Computed values

formula; space group; method; E_f [eV/atom]
Na3Ce2NpSe6; C2/m, monoclinic; r2SCAN+rVV10; -1.88